First-principles data

According to HSE06, a Li–O defect pair (Li<sub>Al</sub>–O<sub>N</sub>) in w-AlN (charge +1, spin 1, about Cs symmetry, nucleus: Li with 1 O at 1.94 Å and 3 N at 1.98 to 2.17 Å, part of the defect, 2.17 Å from the atom with the most spin) has an a<sub>iso</sub>(⁷Li) of -1.20 MHz, a lithium-7 axial hyperfine parameter (A∥ − a<sub>iso</sub>)/2 of -1.72 MHz, a nuclear quadrupole coupling constant of lithium-7 of 0.22 MHz, a quadrupolar asymmetry parameter η<sub>Q</sub> of 0.79, a Voronoi spin population of the atom of 0.079 electrons and a spin-up minus spin-down p occupation in the atom's PAW sphere of 0.010 electrons.
According to DD-PBE0 on HSE06 geometries, an As–Li defect pair (As<sub>N</sub>–Li<sub>Ga</sub>) in wurtzite GaN (P6<sub>3</sub>mc, No. 186) (charge -1, spin 1/2, about C3v symmetry, nucleus: Li with 3 N at 1.96 Å, 1 As at 2.39 Å and 3 Ga at 2.64 Å, part of the defect, 2.39 Å from the atom with the most spin) has an a<sub>iso</sub>(⁷Li) of -3.15 MHz, a lithium-7 axial hyperfine parameter (A∥ − a<sub>iso</sub>)/2 of 1.98 MHz, a nuclear quadrupole coupling constant of lithium-7 of -0.39 MHz and a Voronoi spin population of the atom of 0.041 electrons.